Crystal & System & Method & Remark & Isotropic ¹⁷⁷Hf hyperfine coupling a [MHz] & Axial ¹⁷⁷Hf hyperfine coupling b (A∥ = a + 2b) [MHz] \\
\hline
monoclinic hafnium dioxide & yttrium–indium defect pair (YHf–InHf), charge -1, spin 1/2, about C1 symmetry, nucleus: Hf with 7 O at 2.06 to 2.16 Å, 2.1 Å from the atom with the most spin & PBEsol on HSE06 geometries & this charge is never the stable one; the isotropic part lacks core polarization & -17.1 & -0.43 \\